Computed values

Within transition-state theory on rev-vdW-DF2//r2SCAN+rVV10, the reaction N-H* + MoOCl4 → N-MoOCl3* + HCl on TiN(111), with a full layer of NH in the places of the next N (0.93 nm² cell, gas at 10 Pa) (remark: this method missed its lab check on sticking probabilities; crowded by its periodic images; its electronic state is in doubt; the adsorbed molecule is an ion; the path was followed in a higher electronic state; the saddle may be that of another motion) is found to have an Arrhenius activation energy of the surface reaction starting from the adsorbed state at 250 °C of 2.11 eV and a log10(k/s⁻¹) from the adsorbed state at 250 °C of -6.3.
The reaction O-H* + Hf(OtBu)4 → O-Hf(OtBu)3* + tBuOH (Hf(OtBu)4 = tetrakis(tert-butoxo)hafnium) at a full inhibitor layer of (dimethylamino)trimethylsilane (bound by SiMe3(NMe2) + H* → SiC3H9* + C2H7N; 2.5 per nm²) on OH-terminated amorphous HfO$_{2}$ (6.7 OH nm⁻²) (1.19 nm² supercell, gas pressure 10 Pa) was studied in transition-state theory on rev-vdW-DF2//r2SCAN+rVV10 (remark: not checked against measurements; a surface atom is drawn up, over an unknown barrier; an unconfirmed saddle; crowded by its periodic images; one patch of a glass that a learned potential made; the top may be a constrained point on the way into the layer; with estimated vibrations), where its log10(k/s⁻¹) from the adsorbed state at 250 °C equals -3.8.
The reaction MoO2Cl2 → MoO2Cl2 (which only trades Cl with the surface, and is left with no bond to it) on Cu(100) surface with a c(2×2) half layer of Cl in fourfold hollows (1.01 nm² supercell, gas pressure 10 Pa) was studied in transition-state theory on optB88-vdW//r2SCAN+rVV10 (remark: r2SCAN+rVV10 missed its lab check on sticking probabilities; a higher saddle may lie on the way; the saddle may be that of another motion), where its Arrhenius activation energy of the surface reaction starting from the adsorbed state at 250 °C equals 0.65 eV, its log10(k/s⁻¹) from the adsorbed state at 250 °C equals 5.2 and its lg(r$_{f}$ / s⁻¹) per site, reverse reaction excluded, T = 250 °C equals -3.3.
MoO2Cl2 adsorbed on a full inhibitor layer of aniline (bound by aniline → C6H6N* + ½ H2; 2.7 per nm²), less one molecule per cell, on clean tungsten (110) surface (A = 1.48 nm² per cell) was studied in r2SCAN+rVV10 (remark: not checked against measurements), where its energy of molecular adsorption, with negative values meaning bound equals -5.73 eV.